Simulation summary

PBEsol predicts that CaRhH3 (space group Pm-3m) has a D<sub>calc</sub> of 5.13 g/cc, an energy relative to competing phases of -24 meV per atom and a density of states at the Fermi level of 0.17 per eV per atom.
HSE06 predicts that hexagonal Li<sub>2</sub>O<sub>2</sub>Ti (space group P6<sub>3</sub>/mmc, no. 194) has a valence band complexity factor N<sub>v</sub>*K* from HSE06 of 1.0, a minimum effective mass of holes over all directions at the HSE06 level of 1.15 m0, a largest principal hole effective mass (HSE06) of 1.71 m0, a smallest HSE06 direct gap between the top two valence bands near the band edge of 0.03 eV, an assured N<sub>v</sub>*K* for holes (HSE06) of 0.9 and an assured hole density-of-states effective mass (HSE06) of 1.27 m0.
r2SCAN+U predicts that trigonal ordered Ba<sub>0.25</sub>Sr<sub>0.75</sub>MnO<sub>3</sub> (space group P-3m1, no. 164) has a calculated lowest direct bandgap of 2.30 eV.
r2SCAN gives NaScSi (space group P4/nmm) a modulus of rigidity of 14 GPa and a Young's modulus (Y) of 37 GPa.
ensemble Monte Carlo (on r2SCAN's valleys corrected by HSE06) gives rhombohedral CdI (space group R3m, no. 160) (bands: hse06, direction: fastest, kelvin: 300, field: 100, length: 50) an electron peak velocity v<sub>peak</sub> of 0.56 10⁷ cm/s, a field E at which electron v<sub>d</sub> reaches 90% of v<sub>max</sub> of 25 kV/cm, a threshold field E<sub>th</sub> for peak electron velocity of 35 kV/cm, a relative decrease in electron velocity between the peak-velocity field and twice that field of 25 %, an electron v<sub>d</sub> (100 kV/cm) of 0.35 10⁷ cm/s and an ensemble-averaged electron energy at a field strength of 100 kV/cm of 0.403 eV.
r2SCAN+rVV10 predicts that SnGe4Se5 (space group Pnma) has a D<sub>calc</sub> of 5.48 g/cc, an energy relative to competing phases of 25 meV per atom and a crystal binding energy relative to isolated atoms of 3.59 eV atom⁻¹.
r2SCAN gives Mg2PbN (space group R-3m, #166) an E<sub>f</sub> of -0.56 eV atom⁻¹.
r2SCAN+rVV10 predicts that tetragonal As<sub>2</sub>Cd (space group P4<sub>3</sub>2<sub>1</sub>2, no. 96) has a net magnetic moment μ of 0.00 μB per atom.
r2SCAN gives rhombohedral MgO<sub>3</sub>V (space group R3c, no. 161) a modulus of rigidity of 94 GPa and a Young's modulus (Y) of 239 GPa.
r2SCAN+rVV10 predicts that the (10-10) surface of hexagonal Bi<sub>2</sub>InRh<sub>3</sub> (space group P-6c2, no. 188) has a surface energy per unit area of 1.34 J/m2.
r2SCAN predicts that cubic InLiPdZr (space group F-43m, no. 216) has a K<sub>0</sub> of 113 GPa.
r2SCAN with independent particles and HSE06's gap, at 589 nm gives tetragonal Ga<sub>2</sub>Se<sub>5</sub> (space group I4/m, no. 87) an optical birefringence at λ = 589 nm (provided ħω is below the direct bandgap) of 1.229 and a refractive index at 589 nm (for photon energies below the direct gap) of 3.84.
Boltzmann equation in PET-MAD, on a structure that the potential relaxed and DFT didn't predicts that PtBS (space group P21/c) (temperature: 300) has a mean LTC at 300 K (phonon Boltzmann equation, machine-learned force field) of 27.12 W/(m K), a maximum directional lattice thermal conductivity κ<sub>lat</sub> at T = 300 K (BTE with MLIP force constants) of 37.44 W/(m K), a lowest directional lattice thermal conductivity at 300 K from the Boltzmann transport equation with a machine-learning interatomic potential of 16.03 W/(m K), a MLIP-based Boltzmann-transport lattice thermal conductivity anisotropy (highest/lowest direction) at 300 K of 2.34, a mean phonon thermal conductivity κ<sub>ph</sub> at 300 K for isotopically pure material (Boltzmann transport, machine-learned force field) of 27.68 W/(m K) and an avg. phonon linewidth/frequency (300 K, BTE, ML potential) of 0.88 %.
HSEsol gives ordered inverse spinel In<sub>2</sub>MgO<sub>4</sub> (space group P4<sub>1</sub>22, no. 91) an E<sub>f</sub> of -2.02 eV atom⁻¹.
r2SCAN gives PdCl2 (space group P21/c) a K<sub>0</sub> of 18 GPa.
r2SCAN+rVV10 gives Al1 Li1 Se2 (space group I-42d) a K<sub>0</sub> of 42 GPa.